[HSE06 hybrid DFT] SnNaSb in P6₃mc, no. 186: net magnetization = 0.00 μ_B/atom
[DFT (PBE)] NaBaVS4 in Ama2: net magnetization = 0.00 μ_B/atom